BaSbAsO6 (P312); HSE06 (remark: without LO-TO splitting); ω_max(Γ) 718 cm-1
orthorhombic Ag6BiSb (Pmm2); LDA (VWN) (remark: doubtful: it includes the strain energy of another functional's geometry); ΔE_mix vs. Pmmn Ag3Sb and Pmmn Ag3Bi 6.554 meV/atom
orthorhombic SrCaRh2Sn2 (Imma); MS0 (remark: doubtful: it includes the strain energy of another functional's geometry); ΔEf -0.68 eV/atom
VRh (Pmma); r²SCAN (remark: without LO-TO splitting); ω_max(Γ) 253 cm-1
cubic Ba2SnPbO6 (Fm-3m); MS-PBEl (remark: doubtful: the cell and its end members may not have kept one structure); ΔE_mix vs. Pm-3m BaSnO3 and Pm-3m BaPbO3 5.642 meV/atom
MgCdPd3Si (R3m); HSE06; lowest zone-center optical phonon frequency (negative if imaginary) -41.36 cm-1
HgSnSe (Cmme), at 3 GPa; HSE06; density of electronic states g(E) within roughly 0.2 eV on either side of the Fermi level 0.105 states/eV per atom
monoclinic LiAgO2 (C2/m); PBEsol; ΔEf -0.85 eV/atom
K2Na2ZrS3Se (Cm); r²SCAN; highest Γ-point phonon frequency of the simulation cell 380.5 cm-1
Sc2InGaS6 (Pm); r²SCAN+rVV10; average volume per atom 23.6 Å3/atom
monoclinic CsGeFBr2 (P21/m); WC (remark: doubtful); me* 0.55 m_0
tetrataenite (NiFe), uniaxially strained by +1.5% along [100]; EAM (force field) (remark: without LO-TO splitting); ω_max(Γ) 518 cm-1